DFT results

polar orthorhombic (Pca21) Hf0.5Zr0.5O2 with Al on 6.25% of the cation sites, Gd on 6.25% of the cation sites and compensating vacancies on 3.12% of the O sites (stress-free, one quasi-random Hf14Zr14Al2Gd2O62 cell, lowest unconstrained path found for polarization reversal in 32 formula units) was studied in HSE06 on r2SCAN+rVV10 geometries (remark: 4f levels left out), where its theoretical band gap (at the transition state) equals 5.5 eV.
antipolar orthorhombic (Pbca) Hf0.5Zr0.5O2 with Sr on 3.12% of the cation sites and compensating vacancies on 1.56% of the O sites (clamped to the polar phase's (001) plane at -1% biaxial strain, in its own lowest orientation, one quasi-random Zr16Hf15SrO63 cell) was studied in HSE06 on r2SCAN+rVV10 geometries (remark: not checked against measurements), where its theoretical band gap (counting any defect levels) equals 5.6 eV.
perovskite BaZrO3 with 1 Zn for Zr and 2 Ta for Zr in 8 formula units (lowest arrangement found, stress-free, space group P4/m) was studied in DFT (LDA) (remark: not checked against measurements), where its theoretical band gap equals 2.2 eV.
zinc blende Al0.67Sc0.33N with As on 8.33% of the anion sites (stress-free, one quasi-random Al32Sc16N44As4 cell) was studied in HSE06 on r2SCAN+rVV10 geometries (remark: this method missed its lab check), where its theoretical band gap (counting any defect levels) equals 2.2 eV.
O-deficient Mg-doped monoclinic Hf0.5Zr0.5O2 (P21/c), 3.12% of cations replaced by Mg, 1.56% of O sites vacant to balance the dopant and 1.56% more vacant and uncompensated (stress-free, one quasi-random Zr16Hf15MgO62 cell) was studied in DFT-r2SCAN (remark: not checked against measurements), where its theoretical band gap (counting any defect levels) equals 2.0 eV.
N,Cl-codoped polar orthorhombic ZrO2 (Pca2_1) with N on 3.12% and Cl on 3.12% of the anion sites (stress-free, Zr32O60N2Cl2 cell) was studied in DFT-r2SCAN (remark: not checked against measurements), where its theoretical band gap (counting any defect levels) equals 3.9 eV.
Within DFT (LDA), non-polar orthorhombic (Pbcn) HfO2 with S on 6.25% of the anion sites (stress-free, Hf32O60S4 cell) (remark: not checked against measurements) is found to have a theoretical band gap (counting any defect levels) of 3.2 eV.
Within HSE06 on r2SCAN+rVV10 geometries, polar orthorhombic (Pca21) ZrO2 with V on 12.5% of the cation sites and N on 6.25% of the anion sites (stress-free, one quasi-random Zr28V4O60N4 cell, uniform polarization reversal with the polar and spacer layers swapping roles) (remark: the polar phase is strongly distorted; a more distorted form of the stress-free polar phase is lower) is found to have a theoretical band gap (at the transition state) of 3.3 eV.